DFT results

initially bare 4H-SiC(11-20), after adsorbing 7.5 F per nm², 1.07 nm² cell
functional: RPBE//r²SCAN+rVV10
remark: r2SCAN+rVV10 missed its lab check on level shifts
shift of the vacuum level from the unmodified surface, relative to the potential deep in the slab: 1.17 eV

(0001) surface of α-quartz SiO$_{2}$ with 9.7 F per nm², then 2.8 HF per nm² adsorbed, A = 1.44 nm² per surface cell
functional: RPBE//r²SCAN+rVV10
remark: a rebuilt layer, which a real surface needn't reach
shift of the vacuum level from the unmodified surface, relative to the potential deep in the slab: 0.01 eV

Ge(110), with one H on each top Ge atom, after adsorbing 1.5 H per nm², 1.36 nm² cell
functional: rev-vdW-DF2//r²SCAN+rVV10
remark: a rebuilt layer, which a real surface needn't reach; r2SCAN+rVV10 missed its lab check on level shifts
shift of the vacuum level from the unmodified surface, relative to the potential deep in the slab: 0.04 eV

F/NH-terminated β-Si$_{3}$N$_{4}$(0001) (6.0 F/nm², 6.0 NH/nm²) after adsorption of 5.3 HF/nm², A = 1.50 nm² per surface cell
functional: HSE06//r²SCAN+rVV10
remark: a rebuilt layer, which a real surface needn't reach
shift of the vacuum level from the unmodified surface, relative to the potential deep in the slab: -0.55 eV

initially bare GaN(10-10), after adsorbing 4.1 Cl per nm², 0.99 nm² cell
functional: RPBE//r²SCAN+rVV10
shift of the vacuum level from the unmodified surface, relative to the potential deep in the slab: 0.94 eV